[HSE06+D3] ZrCl4 (zirconium(IV) chloride) (I-42m, tetragonal), at p = 8 GPa: cell length a = 4.858 Å, cell length c = 9.746 Å, calculated density = 3.365 g/cm³, mean NN distance = 2.288 Å, shortest bond length from Cl to its first coordination sphere = 2.288 Å, longest Cl–neighbour distance in the first coordination sphere = 2.288 Å; vs experiment: ZrCl4 (monoclinic, P2/c) at ambient pressure: density 2.8 g/cm³